compound & symmetry & case & theory & site-averaged isomer shift δ$_{IS}$ (rel. to Ir metal) [mm/s] \\
\hline
BaLa8Ir5 & C2/m & 193Ir Mössbauer spectrum & r²SCAN & 3.34 \\